We ran PBEsol ΔSCF on r²SCAN+rVV10 geometries on a surface O atom (bonded to H and Si, and to Zr of the adsorbate; 0.6 Å below the adsorbate-free surface's top heavy atom) beside the adsorbed product of the step O-H* + (O)2Zr(NMe2)2* → (O)3Zr(NMe2)* + HNMe2 (earlier: Zr(NMe2)4 binds at O-H and loses NMe2 as HNMe2, then the grafted group loses NMe2 as HNMe2 to another O-H) on amorphous SiO2 with 4.1 OH groups/nm² (coverage 0.69 per nm²) (remark: its lab check passed, but had no case like this; one small patch, and a learned potential made the glass; the surface is metastable, as it has a lower form; the product may have lower forms) and found that its O 1s binding energy (referenced to the vacuum level of the adsorbate-free surface, calibrated to one measured line) is 539.12 eV and its O 1s relative binding energy (substrate line set to zero) is 0.96 eV. When the first intermediate in the aqueous cleavage of the Hf-O bond of Hf(OH)3-OY(OH)2(H2O) (a cluster model of doped or mixed HfO2) by H2O2 (keeping its O-O bond) (3 further explicit waters, etchant at 1 mol/L, a path on which the metal first binds the new group; at this point: with the bond whole and a new group other than water on the metal) is calculated with B3LYP-D4/C-PCM, the r(Hf–O_leaving) is 2.181 Å. We ran r²SCAN with HSE06 band edges on As on Zn's site in Zn4SeS3 in P-43m (an ordered alloy, in the growth that favours it most, with chemical potentials relative to the elements of -0.01 eV for As and -1.48 eV for Zn) (remark: the defect may not keep this charge in a larger cell; an unsure finite-size correction; not checked against measurements) and found that its defect formation energy at the valence band maximum (q = +3) is 0.25 eV. When a single Co adatom on Cu(100) with Pb in a quarter of its top layer is calculated with PBEsol (remark: the same calculation in r2SCAN+rVV10 missed its lab check on metal adatoms; the adatom is metastable, as it's lower once it enters or rearranges the surface; the added element's arrangement is assumed), the adsorption energy relative to the free atom (negative = bound) is -3.406 eV. We ran HSE06 on a La–C defect pair (La_Al–C_Al) in corundum (Al2O3) (charge -2, spin 1/2, about C1 symmetry, nucleus: O with 1 C at 1.43 Å and 3 Al at 1.89 to 2.07 Å, 1.43 Å from the atom with the most spin) and found that its p-orbital spin population in the atom's PAW sphere is 0.029 electrons. When an Al atom (bonded to O and 2 C, and to O of the surface) of intact adsorbed AlMe2(OiPr) on pristine monoclinic HfO2(001) (coverage 0.95 per nm²) is calculated with r²SCAN+rVV10 (remark: the surface is metastable, as it has a lower form; at best metastable, as a reacted form is lower; a bond of the surface opens), the Al-O bond distance is 1.90 Å, the minimum bond distance r_min(Al–C) is 1.95 Å, the longest Al–C bond length is 1.99 Å, the interatomic distance of the Al-O bond (adsorbate to substrate) is 1.79 Å and the height relative to the topmost heavy atom of the surface before adsorption is 1.5 Å. We ran harmonic transition-state theory on optB88-vdW//rev-vdW-DF2 on the elementary step Ni(CH2CHCH2)* → Ni(CH2CHCH)* + H* on NiAl(110) (Al/Ni termination, Al(CH3) precoverage 6.4 nm⁻²) (0.94 nm² cell) (remark: the same calculation in rev-vdW-DF2 missed its lab check on clean surfaces' barriers; the layer rearranges into a higher form than its reference, and a lower one may exist; an adsorbed state may be short-lived) and found that its base-10 logarithm of the per-site reverse rate constant in s⁻¹ at 300 °C and unit coverages is 9.8. When solid V(C9H18N)4 (C9H18N has SMILES CC(C)(C)C(=[N-])C(C)(C)C) (molecular crystal, space group Pnna, 4 formula units per primitive cell) is calculated with rev-vdW-DF2, the D_calc is 1.071 g/cm3, the smallest unit cell dimension is 15.020 Å, the median of the three unit-cell edge lengths is 15.374 Å and the largest of the lattice parameters a, b and c is 16.440 Å. We ran PBEsol on HSE06 geometries on a S–Mg defect pair (S_N–Mg_Al) in wurtzite AlN (charge +1, spin 1/2, about Cs symmetry, nucleus: Al with 4 N at 1.87 to 1.90 Å, 1.9 Å from the atom with the most spin, mean of 2 alike) (remark: the isotropic part lacks core polarization) and found that its isotropic component of the aluminum-27 hyperfine interaction is -17.5 MHz and its ²⁷Al dipolar hyperfine coupling b (A_∥ = a_iso + 2b) is 0.39 MHz. We ran r2SCAN on Be on Ga's site next to a vacancy of Ga in wurtzite GaN in P63mc (net spin 1 μB at charge +1 and 0 μB at charge 0, in a metastable form at charge 0) (remark: the same atoms are lower as another defect) and found that its offset ΔQ of the potential energy curve minima for charge states +1 and 0 is 1.55 amu^½ Å and its largest atomic displacement between the +1 and 0 charge states is 0.12 Å. We ran HSE06-D3(BJ)//r²SCAN+rVV10 on the reaction N-H* + N-AlMe(OiPr)* → (N)2Al(OiPr)* + CH4 (later ligand exchange; following N-H* + AlMe2(OiPr) → N-AlMe(OiPr)* + CH4; the grafted Al is bonded to one N and two NH2 of the surface) on β-Si3N4(0001) functionalized with 6.0 NH2 and 6.0 NH per square nanometer (1.50 nm² cell) (remark: other bonds change too) and found that its calculated E_gap (thin slab, incl. surface states, TS) is 4.25 eV, its calculated E_gap (thin slab, incl. surface states, after reaction, any gas product removed) is 4.22 eV, its slab HOMO energy vs. vacuum after reaction (any gas-phase product removed) is -5.04 eV and its lowest unoccupied orbital energy of the slab on the vacuum scale after the step, once any gaseous product has left is -0.82 eV. When an O atom (bonded to 3 Ga; 3.89 Å from the defect) at interstitial H (charge -1; as H on metal; nearest metals Ga at 1.7 Å, Ga at 1.9 Å, Ga at 2.8 Å, Ga at 3.2 Å and Ga at 3.3 Å) in amorphous Ga2O3 is calculated with LAK on r²SCAN geometries (remark: such values missed their lab check; a learned potential made the glass; usually not the lowest form at this charge), the C_Q(¹⁷O) is 4.01 MHz. When the product complex for the gas-phase ligand-exchange reaction W(CH3)3Br2 + Al(CH3)3 → W(CH3)4Br + Al(CH3)2Br (doublet) is calculated with ωB97X-D3(BJ), the Al–Br distance (bond formed in the reaction) is 2.42 Å and the MBO(Al–Br) for the bond formed during the reaction is 0.66. We ran harmonic transition-state theory on rev-vdW-DF2 on the Ru(dmbd)(CO)3* → Ru(CO)3* + dmbd* step on a ruthenium(10-15) surface precovered with 5.9 CO per nm² (1.69 nm² cell, dmbd: 2,3-dimethylbutadiene) (remark: this method missed its lab check on clean surfaces' barriers; no saddle was found on the path; may be too fast, as any rise to the separated fragments isn't counted) and found that its log10(k_1/s⁻¹), forward step, T = 200 °C is 3.3, its log10(k_1/s⁻¹), forward step, T = 300 °C is 5.4 and its log10(k_1/s⁻¹), forward step, T = 400 °C is 6.8. We ran r²SCAN ΔSCF on an O atom (neighbours Ga at 1.91 Å (which has 4 O), Zn at 1.92 Å (4 O), Zn at 1.98 Å (4 O), Zn at 2.17 Å (4 O); 3.84 Å from the defect) at an O vacancy (charge 0; the missing O was bonded to 2 Ga and 1 Zn; nearest metals Ga at 1.5 Å, Ga at 1.7 Å, Ga at 3.5 Å, Ga at 3.6 Å and Zn at 3.6 Å) in amorphous gallium zinc oxide with an atomic Ga:Zn ratio of 1:1 (remark: not checked against measurements; a learned potential made the glass; includes a lasting rearrangement of the glass) and found that its O 1s BE shift vs. mean O BE of the defect-free film is -0.22 eV. When In on Ga's site in GaAlSb2 in P-4m2 (an ordered alloy) is calculated with HSE06, the only stable charge state is 0.00 e. We ran r²SCAN+rVV10 on O3 adsorbed on unpassivated 4H-SiC(11-20) (coverage 0.93 per nm², intact) (remark: at best metastable, as a reacted form is lower in r2SCAN+rVV10) and found that its net atoms-in-molecules (Bader) charge on the adsorbate is -1.40 e and its adsorption-induced vacuum level shift is 0.31 eV. When the gas-phase dissociative ionization e⁻ + La(vinyl)3 → La(vinyl)2⁺ + C2H3 + 2 e⁻ is calculated with B2GP-PLYP-D3(BJ)//ωB97X-D3(BJ) (remark: not checked against measurements), the E_th (thermochemical, 0 K) is 8.16 eV. We ran harmonic transition-state theory on RPBE//rev-vdW-DF2 on the reaction SiHF3* → SiHF2* + F* on Si-terminated ZrSi2(021) (axes c < a < b) (remark: DFT didn't follow the whole path) and found that its log10(k_1/s⁻¹), forward step, T = 200 °C is 1.7, its log10(k_1/s⁻¹), forward step, T = 300 °C is 3.3, its log10(k_1/s⁻¹), forward step, T = 400 °C is 4.4, its base-10 logarithm of the per-site reverse rate constant in s⁻¹ at 300 °C and unit coverages is 1.5 and its log10 of the reaction probability per gas-surface collision at 300 °C is -12.7. We ran HSE06 on Ag on Zn's site next to Mg on Zn's site in wurtzite ZnO in P63mc (charge +1, spin 1, about C1 symmetry, nucleus: Zn with 4 O at 1.95 to 2.01 Å, 3.41 Å from the atom with the most spin) and found that its ⁶⁷Zn quadrupolar coupling constant C_Q is 11.5 MHz, its electric field gradient asymmetry parameter is 0.28, its net spin within the atom's Voronoi cell is 0.004 electrons, its l = 0 projected spin population in the atom's PAW sphere is -0.003 electrons, its p-orbital spin population in the atom's PAW sphere is -0.002 electrons and its d-orbital spin population in the atom's PAW sphere is 0.010 electrons. When a Sn–Mg defect pair (Sn_C–Mg_C) in C in Fd-3m (charge +1, spin 1/2, about Cs symmetry, nucleus: C with 3 C at 1.49 to 1.61 Å, 1 Mg at 1.87 Å and 1 Sn at 2.31 Å, 3.11 Å from the atom with the most spin, mean of 2 alike) is calculated with DD-PBE0 on HSE06 geometries, the ¹³C isotropic hyperfine parameter a_iso is 37.2 MHz, the b(¹³C) (where A∥ = a + 2b) is 16.8 MHz and the net spin within the atom's Voronoi cell is 0.135 electrons. We ran RPBE//rev-vdW-DF2 on Al(N(CH3)2)* → Al* + N(CH3)2* on Al/Ru-terminated RuAl(110) (remark: this method puts whole depositions too far uphill) and found that its ΔE of reaction with adsorbates at infinite separation is 1.04 eV. When an O atom (bonded to 1 In, 1 Ga and 1 Zn; 2.66 Å from the defect) at interstitial H (charge -1; as H on metal; nearest metals Zn at 1.7 Å, In at 1.9 Å, Zn at 2.5 Å, Ga at 2.9 Å and In at 3.2 Å) in amorphous InGaZnO_x (In/Ga/Zn molar ratio 5/1/3) is calculated with r2SCAN (remark: such values missed their lab check; a learned potential made the glass; usually not the lowest form at this charge), the C_Q(¹⁷O) is 5.14 MHz and the quadrupolar asymmetry parameter η_Q is 0.65. When IrO2 on Ir(100) is calculated with rev-vdW-DF2 (remark: this method missed its lab check on binding energies), the adsorption free energy in the harmonic approximation at 200 °C and 10 Pa is -3.57 eV, the adsorption free energy in the harmonic approximation at 300 °C and 10 Pa is -3.28 eV and the adsorption free energy in the harmonic approximation at 400 °C and 10 Pa is -3.00 eV. When LiRh3 in Imm2 (averaged over orientations, single crystal with fully diffuse surfaces) is calculated with r²SCAN with spin–orbit coupling + a Boltzmann size-effect model (remark: not checked against measurements; its bulk resistivity comes from a calculation that missed its lab check), the 295 K resistivity of a square nanowire, 5 nm × 5 nm cross-section is 29.0 μΩ cm, the 295 K resistivity of a square nanowire, 10 nm × 10 nm cross-section is 21.0 μΩ cm, the 295 K resistivity of a square nanowire, 20 nm × 20 nm cross-section is 17.0 μΩ cm and the 295 K resistivity of a square nanowire, 50 nm × 50 nm cross-section is 14.7 μΩ cm. We ran r2SCAN on S trapped at a vacancy of Ti in TiC in Fm-3m (S next to 5 Ti and 6 C, host C displaced off the lattice sites) and found that its net Bader charge of sulfur is -1.10 e and its S Bader volume is 15.7 Å3. When an O vacancy near the HfO2/Ga-terminated GaAs(001) interface (0.4 Å into the amorphous HfO2 from interface 2, the lower cation-terminated (001) face of GaAs against HfO2, at a site bonded to 2 Ga + 1 Hf) is calculated with HSE06 (remark: one site in one model; one charge is only metastable; this method missed its lab check; includes rebonding), the total mass-weighted displacement, 0/-2 is 17.8 amu^½ Å. We ran r²SCAN on HSE06 geometries on a Zr–Al defect pair (Zr_La–Al_La) in hexagonal La2O3 (charge 0, spin 1/2, about Cs symmetry, nucleus: La with 7 O at 2.40 to 2.65 Å, 4.01 Å from the atom with the most spin, mean of 2 alike) (remark: this charge is never the stable one) and found that its net spin within the atom's Voronoi cell is 0.006 electrons. When a surface Zr atom (bonded to 6 O, and to O of the adsorbate; 1.4 Å below the adsorbate-free surface's top heavy atom) beside reacted SiMe3(OMe) (split into C3H9Si (on O) and CH3O (on Zr)) on pristine monoclinic ZrO2(-111) (coverage 0.75 per nm²) is calculated with r²SCAN ΔSCF on r²SCAN+rVV10 geometries (remark: its lab check passed, but had no case like this; other products may be lower; less sure for a transition metal in a compound), the Zr 3d5/2 relative binding energy (substrate line set to zero) is 0.02 eV, the initial-state term of ΔE_B(Zr 3d5/2) relative to the substrate line is -0.04 eV and the Zr 3d5/2 final-state shift vs. the substrate line is 0.06 eV. We ran harmonic transition-state theory on r²SCAN+rVV10//rev-vdW-DF2 on the reaction Rh(acac)(CO)2* → Rh(acac)(CO)* + CO* on Rh(211) precovered with 1.7 acac per nm² (1.78 nm² cell, acac: acetylacetonate) (remark: the same calculation in rev-vdW-DF2 missed its lab check on clean surfaces' barriers; any barrier to entering the layer is left out; the slab's lower magnetic state isn't used; may be too fast, as any rise to the separated fragments isn't counted) and found that its log10 of the reactive sticking coefficient at 300 °C, neglecting site blocking by the layer is 0.0. We ran optB86b-vdW on a bilayer of GaSe-type Ga2SSe (Se-Ga-Ga-S from the bottom) on GaS in AbbA BaaB stacking (sites lettered from the bottom, anions in capitals, strained to a common lattice) (remark: not checked against measurements) and found that its potential step (top vacuum minus bottom vacuum) is -239.0 mV, its rigid-layer shear mode frequency is 14.2 cm-1 and its wavenumber of the rigid-layer breathing mode is 29.0 cm-1. When gaseous Ga(O2CH) (name: (formato)gallium) is calculated with binary-encounter-Bethe (BEB) theory on G0W0 levels//ωB97X-D3(BJ) (remark: not checked against measurements), the energy of the electron-impact ionisation cross-section maximum is 88 eV.